## monoclinic bismuth telluride (Bi2Te3) (C2/m, monoclinic), under 0.5 GPa
rev-vdW-DF2 results
DOS within ~0.2 eV of EF: 0.073 states/eV per atom